Computed values

amorphous phase of InGaZnO₄ (3 K/ps quench), Ga atom (bonded to 4 O; 2.71 Å from the defect) at an O vacancy holding one H (charge +1; as H on metal; the missing O was bonded to 3 Ga; nearest metals Ga at 1.6 Å, Ga at 2.1 Å, Ga at 2.7 Å, Ga at 2.8 Å and In at 3.3 Å)
functional: LAK on r2SCAN geometries
remark: such values missed their lab check; a learned potential made the glass; includes a lasting rearrangement of the glass
⁷¹Ga quadrupole coupling C_Q (eQV_zz/h): 17.3 MHz